Si(001) with an overlayer of SiO2, Si atom (bonded to 1 O at 1.69 Å and 3 Si at 2.35 to 2.36 Å; 1.7 Å from the defect's centre; 0.7 Å into the Si from the interface) at a regular Si-Si bond with added F (charge -1; 0.3 Å into the amorphous SiO2 from the interface) in a stack by PBEsol ΔSCF on HSE06 geometries (remark: atoms' shifts narrowly missed their lab check; one small model of the interface; the passivant doesn't stay bonded at the defect; the frozen core made Si's shifts 12% too large in test molecules) -> Si 2p core-level shift (CLS) referenced to the same atom in the defect-free cell -0.36 eV, ΔE_B^initial(Si 2p) vs. the same atom without the defect -0.36 eV, final-state contribution to the Si 2p core-level shift relative to the same atom without the defect 0.00 eV